According to DFT (LDA), a nanosheet of Bi2Te3 in Pnma, no. 62 (1L) has an E_vac − E_VBM of 5.43 eV. When Bi2Te3 (R-3m) is measured, the ionisation energy is 5.3 eV (photoemission threshold). According to DFT-HSE06, a (10-10)-oriented surface of Mo3BaSe3 in P6_3/m, no. 176 (7.7 Å thin film) has a computed band-gap energy of 0.00 eV. At the r²SCAN+SOC level, a (11-20)-oriented surface of Sc2TeSe in P-6m2, no. 187 (7.7 Å thin film) (remark: doubtful: it includes the strain energy of another functional's geometry) shows a specific surface energy of 0.79 J m-2. At the DFT-r2SCAN level, a (11-20)-oriented surface of Pb3Mg2S3Se2 in R3m, no. 160 (4.0 Å thin film) shows a computed band-gap energy of 2.74 eV. At the SCAN level, a nanosheet of SnW2S4Se2 (remark: doubtful) shows an E_vac − E_VBM of 5.78 eV. At the DFT-HSE06 level, a neutral O vacancy (next to 2 Ca, 2 Mg and 2 Zn) in CaMg6ZnO8 in P4/mmm (32-atom cell, from the pure elements) (remark: doubtful: it includes the strain energy of another functional's geometry) shows an E_form of 5.53 eV. According to r²SCAN+D3(BJ), a nanosheet of ZrTe3 in P2_1/m, no. 11 (1L) (remark: doubtful) has an electron work function of 4.98 eV. According to DFT-HSE06, La2S2Po in P-3m1 has an E_f of -2.19 eV per atom.